With r²SCAN+D4, we obtain for ullmannite-type IrSbSe (No. 198) a calculated density of 10.91 g/cc and a formation energy ΔEcp relative to the most competing phases of -128 meV atom⁻¹. Experimentally, it has a density of 11.04 g/cm³ (pyrite type, 298 K, ordered, X-ray density).